| compound | system | theory | remark | energy of mixing from MoS2 and MoSe2 as such sheets [meV/atom] |
|---|---|---|---|---|
| Mo3SeS5 | ultrathin sheet | GFN1-xTB (tight binding) | doubtful: the cell and its end members may not have kept one structure | -5.044 |